First-principles data

## Th2Pb (space group P63/mmc)
r2SCAN meta-GGA results
theoretical bandgap energy: 0.00 eV

## RbNa(IO3)2 (space group R3)
HSE06 hybrid DFT results
theoretical bandgap energy: 4.34 eV

## Cs2Zn2Te5 (space group C2/m, monoclinic)
DFT (PBEsol) results
theoretical bandgap energy: 0.97 eV

## K3Cu3As2 (space group R-3m, rhombohedral)
DD-r2SCANH with spin-orbit coupling results
theoretical bandgap energy: 2.18 eV

## Al5Sb2As3 (space group I-4m2, tetragonal)
HSE06 hybrid DFT results
theoretical bandgap energy: 1.59 eV

## NaAlH4 (space group Cmc21)
HSE06 hybrid DFT results
theoretical bandgap energy: 2.97 eV

## Rb2LiCuI4 (space group I-42m, tetragonal)
r2SCAN meta-GGA results
theoretical bandgap energy: 3.10 eV

## aragonite-type LaBO3
DD-r2SCANH with spin-orbit coupling results
theoretical bandgap energy: 8.09 eV

## Ca4ZrTi3O12 (space group R3, rhombohedral)
HSE06 hybrid DFT results
theoretical bandgap energy: 4.65 eV

## BaAg2O2 (space group P-3m1, trigonal)
HSE06 hybrid DFT results
theoretical bandgap energy: 0.52 eV

## PbI4 (space group I4/mmm)
HSE06 hybrid DFT results
theoretical bandgap energy: 0.00 eV

## MgGaGeN3 (space group Cc, monoclinic)
HSE06 hybrid DFT results
theoretical bandgap energy: 3.81 eV